DFT results

4H-SiC, 4H polytype, atom: C with 4 Si at 1.88 to 1.90 Å
functional: r2SCAN ΔSCF
remark: such values missed their lab check
core-level C 1s binding-energy shift (relative to the mean over C's sites in the perfect crystal): -0.03 eV

a-Al2O3 with F coverage of 7.2 nm⁻², C atom (in CH3; bonded to 3 H, and to Al of the surface) of reacted AlMe3 (split into C2H6Al (on F) and CH3 (on Al)), 0.90 nm⁻² coverage
functional: r2SCAN ΔSCF on r2SCAN+rVV10 geometries
remark: not checked against measurements; one small patch, and a learned potential made the glass; the surface is metastable, as it has a lower form; other products may be lower
core-level C 1s binding-energy shift (relative to C bonded to 3 H and Al in gaseous AlMe3): 0.35 eV
initial-state part of the C 1s shift (relative to C bonded to 3 H and Al in gaseous AlMe3): 1.07 eV
final-state (screening) part of the C 1s shift (relative to C bonded to 3 H and Al in gaseous AlMe3): -0.72 eV

α-cristobalite SiO2(101) with 4.9 single silanols per nm², C atom (in C4H13MoN2; bonded to 3 H and N; 1.8 Å above the adsorbate-free surface's top heavy atom; one of 2 alike) of the adsorbed product of the step O-Mo(NMe2)3* → O-MoH(NMe2)2* + MeN=CH2 (earlier: Mo(NMe2)4 binds at O-H and loses NMe2 as HNMe2), coverage 0.61 per nm²
functional: PBEsol ΔSCF on r2SCAN+rVV10 geometries
remark: not checked against measurements; not fully relaxed in its magnetic state; the product may have lower forms
core-level C 1s binding-energy shift (relative to C bonded to 3 H and N in gaseous Mo(NMe2)4): 0.23 eV

amorphous InGaZnO4 surface with OH at an areal density of 6.9 nm⁻², C atom (bonded to H and 2 C) of intact adsorbed hexafluoroacetylacetone (enol), 0.86 nm⁻² coverage
functional: HSE06 ΔSCF on r2SCAN+rVV10 geometries
remark: not checked against measurements; one small patch, and a learned potential made the glass; the surface is metastable, as it has a lower form; at best metastable, as a reacted form is lower; a bond of the surface opens
core-level C 1s binding-energy shift (relative to C bonded to H and 2 C in gaseous Hhfac): -2.16 eV

a-Si3N4 surface at coverages of 4.3 nm⁻² for NH2 and 4.3 nm⁻² for NH, C atom (bonded to 2 H and 2 C; one of 2 alike) of intact adsorbed butanal, 0.86 nm⁻² coverage
functional: r2SCAN ΔSCF on r2SCAN+rVV10 geometries
remark: not checked against measurements; one small patch, and a learned potential made the glass; the surface is metastable, as it has a lower form; at best metastable, as a reacted form is lower
core-level C 1s binding-energy shift (relative to C bonded to 2 H and 2 C in gaseous butanal, 1.52 and 1.52 Å from its heavy neighbours): -1.33 eV
initial-state part of the C 1s shift (relative to C bonded to 2 H and 2 C in gaseous butanal, 1.52 and 1.52 Å from its heavy neighbours): -0.26 eV
final-state (screening) part of the C 1s shift (relative to C bonded to 2 H and 2 C in gaseous butanal, 1.52 and 1.52 Å from its heavy neighbours): -1.07 eV

clean W(110), C atom (in C8H22MoN4; bonded to 3 H and N; one of 5 alike) of reacted Mo(NMe2)4 (split into C8H22MoN4 (on W) and 2 × H (on W)), 0.88 nm⁻² coverage
functional: PBEsol ΔSCF on r2SCAN+rVV10 geometries
remark: not checked against measurements; other products may be lower
core-level C 1s binding-energy shift (relative to C bonded to 3 H and N in gaseous Mo(NMe2)4, after adding the adsorbate-free surface's work function): -0.49 eV

clean Si(100)-p(2×2) with buckled dimers, C atom (bonded to O and Co; one of 2 alike) of intact adsorbed CoCp(CO)2, 0.85 nm⁻² coverage
functional: HSE06 ΔSCF on r2SCAN+rVV10 geometries
remark: not checked against measurements; partly dissociated, with a bond stretched by over 18%; less sure, as electrons probably drifted into a level that the hole pulls down
core-level C 1s binding-energy shift (relative to C bonded to O and Co in gaseous CoCp(CO)2): -0.55 eV

bare Mo(110), C atom (bonded to H, 2 C and Ru, and to Mo of the surface; C-C 1.42 to 1.51 Å, C-Ru 2.23 Å, C-surface Mo 2.19 Å) of intact adsorbed (benzene)(1,3-cyclohexadiene)ruthenium, coverage 0.89 per nm²
functional: r2SCAN ΔSCF on r2SCAN+rVV10 geometries
remark: not checked against measurements; partly dissociated, with a bond stretched by over 18%
core-level C 1s binding-energy shift (relative to C bonded to H, 2 C and Ru in gaseous Ru(C6H6)(chd), 1.42, 1.43 and 2.13 Å from its heavy neighbours, after adding the adsorbate-free surface's work function): -0.24 eV
initial-state part of the C 1s shift (relative to C bonded to H, 2 C and Ru in gaseous Ru(C6H6)(chd), 1.42, 1.43 and 2.13 Å from its heavy neighbours, after adding the adsorbate-free surface's work function): 2.35 eV
final-state (screening) part of the C 1s shift (relative to C bonded to H, 2 C and Ru in gaseous Ru(C6H6)(chd), 1.42, 1.43 and 2.13 Å from its heavy neighbours, after adding the adsorbate-free surface's work function): -2.59 eV

amorphous HfO2 surface with OH at an areal density of 6.7 nm⁻², C atom (bonded to 3 H and O; one of 4 alike) of intact adsorbed Hf(OMe)4, 0.84 nm⁻² coverage
functional: r2SCAN ΔSCF on r2SCAN+rVV10 geometries
remark: not checked against measurements; one small patch, and a learned potential made the glass
core-level C 1s binding-energy shift (relative to C bonded to 3 H and O in gaseous Hf(OMe)4): -1.32 eV
initial-state part of the C 1s shift (relative to C bonded to 3 H and O in gaseous Hf(OMe)4): -0.01 eV
final-state (screening) part of the C 1s shift (relative to C bonded to 3 H and O in gaseous Hf(OMe)4): -1.31 eV

Ru(0001) with a quarter monolayer of atomic oxygen adsorbed at hcp hollows in a (2×2) arrangement, C atom (in C2H6NSi; bonded to 3 H and N; one of 2 alike) of reacted SiH3(NMe2) (split into C2H7NSi (on Ru) and 2 × H (on Ru)), 0.99 nm⁻² coverage
functional: r2SCAN ΔSCF on r2SCAN+rVV10 geometries
remark: not checked against measurements; other products may be lower; the hole is probably overscreened in this small cell
core-level C 1s binding-energy shift (relative to C bonded to 3 H and N in gaseous SiH3(NMe2), after adding the adsorbate-free surface's work function): -0.41 eV
final-state (screening) part of the C 1s shift (relative to C bonded to 3 H and N in gaseous SiH3(NMe2), after adding the adsorbate-free surface's work function): -1.64 eV

C (Fd-3m), interstitial C next to interstitial C, charge 0, atom: C with 4 C at 1.56 to 1.62 Å, 2.4 Å from the defect
functional: HSE06 ΔSCF on r2SCAN geometries
remark: such values missed their lab check
core-level C 1s binding-energy shift (relative to the perfect crystal): 0.25 eV

clean Co(0001), C atom (in C10H9Ru; bonded to H, 2 C and Ru; one of 9 alike) of reacted RuCp2 (split into C10H9Ru (on Co) and H (on Co)), 1.19 nm⁻² coverage
functional: PBEsol ΔSCF on r2SCAN+rVV10 geometries
remark: not checked against measurements; other products may be lower; the hole is probably overscreened in this small cell; a charge-transfer final state, so the main line may lie higher
core-level C 1s binding-energy shift (relative to C bonded to H, 2 C and Ru in gaseous RuCp2, after adding the adsorbate-free surface's work function): -0.08 eV

clean RuAl(110), C atom (in CH3; bonded to 3 H, and to 2 Ru of the surface) of reacted SiHMe3 (split into C2H6Si (on Ru), H (on Ru) and CH3 (on Ru)), 1.00 nm⁻² coverage
functional: PBEsol ΔSCF on r2SCAN+rVV10 geometries
remark: not checked against measurements; other products may be lower
core-level C 1s binding-energy shift (relative to C bonded to 3 H and Si in gaseous SiHMe3, after adding the adsorbate-free surface's work function): -1.29 eV

Ge(100)-(2×1) with the dangling bond of every dimer atom saturated by one H, C atom (in C9H24HfN3; bonded to 3 H and C; one of 3 alike) of the adsorbed product of the step Ge-H* + Hf(NEtMe)4 → Ge-Hf(NEtMe)3* + HNEtMe, 0.78 nm⁻² coverage
functional: PBEsol ΔSCF on r2SCAN+rVV10 geometries
remark: not checked against measurements; the product may have lower forms
core-level C 1s binding-energy shift (relative to C bonded to 3 H and C in gaseous Hf(NEtMe)4): -0.19 eV

Ir(111) slab with a p(2×2) array of O adatoms in threefold fcc positions (¼ monolayer), C atom (in C6H15O3Si; bonded to 2 H, O and C; C-O 1.42 Å, C-C 1.51 Å; one of 2 alike) of reacted Si(OEt)4 (split into C6H15O3Si (on Ir and O) and C2H5O (on Ir)), 0.98 nm⁻² coverage
functional: RPBE ΔSCF on r2SCAN+rVV10 geometries
remark: not checked against measurements; other products may be lower
core-level C 1s binding-energy shift (relative to C bonded to 2 H, O and C in gaseous Si(OEt)4, after adding the adsorbate-free surface's work function): -0.83 eV

beta-Ga2O3 (C2/m, No. 12), carbon–germanium complex (C_O–Ge_Ga), charge -1, on the O site with 4 Ga at 1.87 to 2.07 Å and the Ga site with 4 O at 1.84 to 1.87 Å, atom: C with 1 Ge at 1.82 Å and 3 Ga at 1.95 to 1.98 Å, part of the defect
functional: HSE06 ΔSCF on r2SCAN geometries
remark: such values missed their lab check
core-level C 1s binding-energy shift (relative to interstitial C at charge +4): -11.64 eV

bare NiSi(010), in the setting Pnma, whose b is the shortest axis, C atom (in C2H6ClSi; bonded to 3 H and Si; one of 2 alike) of reacted SiMe2Cl2 (split into C2H6ClSi (on Ni and Si) and Cl (on Si)), coverage 0.89 per nm²
functional: PBEsol ΔSCF on r2SCAN+rVV10 geometries
remark: not checked against measurements; the thin slab distorts; the surface is metastable, as it has a lower form; other products may be lower
core-level C 1s binding-energy shift (relative to C bonded to 3 H and Si in gaseous SiMe2Cl2, after adding the adsorbate-free surface's work function): -1.71 eV

bare C54-TiSi2(001), C atom (bonded to O and 2 C, and to Si of the surface) of intact adsorbed hexafluoroacetylacetone (enol), coverage 0.64 per nm²
functional: PBEsol ΔSCF on r2SCAN+rVV10 geometries
remark: not checked against measurements; the thin slab distorts; the surface is metastable, as it has a lower form
core-level C 1s binding-energy shift (relative to C bonded to O and 2 C in gaseous Hhfac, 1.31, 1.36 and 1.52 Å from its heavy neighbours, after adding the adsorbate-free surface's work function): -3.54 eV

bare TiN(100), C atom (bonded to H, 2 C and Co; one of 2 alike) of intact adsorbed CoCp(CO)2, coverage 0.86 per nm²
functional: PBEsol ΔSCF on r2SCAN+rVV10 geometries
remark: not checked against measurements; partly dissociated, with a bond stretched by over 18%
core-level C 1s binding-energy shift (relative to C bonded to H, 2 C and Co in gaseous CoCp(CO)2, after adding the adsorbate-free surface's work function): -3.65 eV

La2O3(0001) (hexagonal phase, clean surface), C atom (in C3H9Si; bonded to 3 H and Si; one of 2 alike) of the adsorbed product of the step SiMe3(NMe2) → SiMe3* + NMe2*, 0.83 nm⁻² coverage
functional: r2SCAN ΔSCF on r2SCAN+rVV10 geometries
remark: not checked against measurements; the product may have lower forms; a little less sure, as it converged slowly
core-level C 1s binding-energy shift (relative to C bonded to 3 H and Si in gaseous SiMe3(NMe2)): -0.79 eV
final-state (screening) part of the C 1s shift (relative to C bonded to 3 H and Si in gaseous SiMe3(NMe2)): -1.04 eV

clean Rh(111), C atom (bonded to H, 2 C and Ru; C-C 1.45 to 1.46 Å, C-Ru 2.09 Å) of intact adsorbed Ru(EtCp)2, 1.01 nm⁻² coverage
functional: RPBE ΔSCF on r2SCAN+rVV10 geometries
remark: not checked against measurements; partly dissociated, with a bond stretched by over 18%
core-level C 1s binding-energy shift (relative to C bonded to H, 2 C and Ru in gaseous Ru(EtCp)2, 1.43, 1.43 and 2.18 Å from its heavy neighbours, after adding the adsorbate-free surface's work function): -0.62 eV

distorted, bare (100) slab of cubic TaN, C atom (bonded to 2 O and C, and to N of the surface) of intact adsorbed acetic acid, 0.65 nm⁻² coverage
functional: PBEsol ΔSCF on r2SCAN+rVV10 geometries
remark: not checked against measurements; the thin slab distorts; the surface is metastable, as it has a lower form; the slab is probably too thin, so it may be 0.4 eV off; at best metastable, as a reacted form is lower
core-level C 1s binding-energy shift (relative to C bonded to 2 O and C in gaseous AcOH, after adding the adsorbate-free surface's work function): -2.88 eV

SiO2 on 4H-SiC(11-20), C atom (bonded to 1 F at 1.42 Å and 3 Si at 1.85 to 1.89 Å; bonded to the added F; 0.8 Å into the 4H-SiC from the interface) at a C dangling bond (backed by three Si) with added F (charge 0; 0.2 Å into the 4H-SiC from the interface) in a stack
functional: HSE06 ΔSCF
remark: atoms' shifts narrowly missed their lab check; one small model of the interface
core-level C 1s binding-energy shift (relative to the mean line inside the 4H-SiC without the defect): 1.84 eV

bare NiAl(110), C atom (bonded to 3 H and N; one of 2 alike) of intact adsorbed SiH3(NMe2), coverage 1.08 per nm²
functional: r2SCAN ΔSCF on r2SCAN+rVV10 geometries
remark: not checked against measurements
core-level C 1s binding-energy shift (relative to C bonded to 3 H and N in gaseous SiH3(NMe2), after adding the adsorbate-free surface's work function): -0.81 eV
initial-state part of the C 1s shift (relative to C bonded to 3 H and N in gaseous SiH3(NMe2), after adding the adsorbate-free surface's work function): 1.37 eV
final-state (screening) part of the C 1s shift (relative to C bonded to 3 H and N in gaseous SiH3(NMe2), after adding the adsorbate-free surface's work function): -2.18 eV